Stillinger-Weber (force field) predicts that zinc monosulfide (No. 186) (applied [1-100]–[0001] shear of +3.38%) has an energy relative to the unstrained structure of 1.503 meV per atom and a shear stress component of 0.750 GPa.
DFT-PBEsol gives ordered Hf<sub>0.5</sub>Zr<sub>0.5</sub> (No. 221) a cell volume per atom of 21.5 Å³ per atom.
DFT-PBE gives NaLiSO (P3m1) a calculated density of 1.892 g cm⁻³, an average nearest-neighbour interatomic distance of 2.034 Å, a lattice parameter a of 4.050 Å, a cell length c of 9.637 Å and a Na-site bond distance averaged over the first neighbor shell of 2.716 Å.
PET-MAD-S 1.6 (machine-learned potential) predicts that BeGeCTe (No. 24) (+3% biaxial strain parallel to (010)) has an energy relative to the unstrained structure of 12.72 meV per atom and a mean in-plane stress σ<sub>∥</sub> (positive = tensile) of 3.861 GPa.
B3PW91 gives ordered GeTe<sub>0.5</sub>Se<sub>0.5</sub> (No. 26) (-1.2% [100] uniaxial strain) a calculated VBM–CBM gap of 1.16 eV.
r²SCAN+rVV10 gives HfZrSnO6 (P3m1) a hole conductivity effective mass (directional harmonic mean) of 0.962 m_0.
B3LYP gives ScIn2AlO6 (R3) a calculated VBM–CBM gap of 4.87 eV.
DFT (LDA) gives ordered Cd<sub>0.5</sub>Hg<sub>0.5</sub>Te (No. 187) (at p = 2 GPa) a calculated VBM–CBM gap of 0.00 eV.
DFT-r2SCAN gives LiCrSnO<sub>4</sub> (No. 74) a net magnetization of 0.00 μ_B/atom.
DFT-r2SCAN predicts that In<sub>2</sub>NAs (No. 156) (+0.5% biaxial strain parallel to (0001)) has a N(E) within ~0.2 eV of E<sub>F</sub> of 0.163 states/eV per atom.
DFT (LDA) predicts that Al<sub>2</sub>B<sub>2</sub>N<sub>3</sub>P (No. 160) has a N(E) within ~0.2 eV of E<sub>F</sub> of 0.065 states/eV per atom.
DFT-PBEsol gives Mg<sub>2</sub>CdZn<sub>3</sub>O<sub>6</sub> (No. 47) a cell volume per atom of 10.3 Å³ per atom.
DFT-PBEsol predicts that Y<sub>2</sub>NAs (No. 156) has a cell volume per atom of 24.0 Å³ per atom.
DFT-PBE gives aluminum orthotantalate (No. 115) a calculated VBM–CBM gap of 3.06 eV.
DFT-r2SCAN gives PbAl2ZrO6 (I-42m) (at 5 GPa) a calculated smallest valence-to-conduction band gap at the same k-point of 3.037 eV.
DFT-PBE gives TiNbSi<sub>2</sub> (No. 47) (remark: without LO-TO splitting) a highest optical phonon frequency at Γ of 390 cm⁻¹.